Calculated properties

When the (100) face of orthorhombic sodium iodate (space group Pnma) (6.4 Å thick) is calculated with HSE06, the calculated smallest direct gap is 5.163 eV.
When a neutral P vacancy (site 4 of 6) in In8P6AsSb (space group Pm) (32-atom cell, from the pure elements) is calculated with r²SCAN, the formation energy is 2.84 eV.
When a neutral I interstitial in trigonal KGeO6I (space group P312) (periodic cell with 54 atoms) is calculated with HSE06 (remark: doubtful: a hybrid seldom loses a moment, so this one has probably kept a false state from its start), the calculated widest gap near the Fermi level is 2.552 eV, the calculated gap between filled and empty levels is 0.000 eV, the net spin moment of the cell is 0.000 μB and the largest spin moment on one atom is 0.000 μB.
When the (010) surface of Mg3SSe2 (space group Cc) (12.4 Å film) is calculated with PBEsol, the electron affinity is 3.44 eV.
We ran PBEsol on K2H4CdCr2O10 (space group P-1) and found that its formation energy is -1.64 eV/atom.
When the (100) face of tetragonal TiRhPtAu (space group I-4m2) (5.9 Å thick) is calculated with r²SCAN, the density of states within about 0.2 eV of the Fermi level is 0.805 states/eV per atom.
When the (10-10) face of hexagonal MgCuP (space group P-62m) (21.7 Å thick) is calculated with r²SCAN, the surface energy is 1.12 J/m2.
We ran LDA on a neutral Sn interstitial in SnGe7Si4 (space group Pm) (24-atom cell, from the pure elements) (remark: doubtful: it includes the strain energy of another functional's geometry) and found that its formation energy is 2.70 eV.
When hexagonal PdNiGe (space group P-62m) is calculated with PBEsol, the volume is 13.2 Å³/atom.
We ran r2SCAN+D3(BJ)-ATM+SOC on a Ba-on-K substitution in monoclinic ordered Rb1.5K0.5AgSb (space group Pm) (1/4 substitution) (remark: doubtful: it includes the strain energy of another functional's geometry) and found that its substitution energy is 0.03 eV.
When the (001) face of orthorhombic CsAuTe (space group Pmma) (21.8 Å thick) is calculated with HSE06, the surface energy is 0.07 J/m2.
When the (100) surface of Y2Sc2CSb2 (space group I4/mmm) (11.1 Å film) is calculated with r2SCAN+rVV10+SOC, the density of states within about 0.2 eV of the Fermi level is 0.839 states/eV per atom.
When monoclinic Rb2Li4Ac2Bi3Sb (space group Cm) is calculated with SevenNet-l3i5 (machine-learned potential), the bulk modulus is 16 GPa.
When tetragonal FePd4 (space group I4/m) is calculated with PBEsol, the magnetic moment is 0.89 μB/atom.
We ran HSE12 on a sheet of Sn2PtS4Se2 and found that its calculated widest gap near the Fermi level is 2.355 eV and its calculated gap between filled and empty levels is 2.355 eV.
We ran SevenNet-0 (machine-learned potential) on a F-on-N substitution in rhombohedral TiZrCN (space group R3m) (1/7 substitution) and found that its substitution energy is -1.25 eV.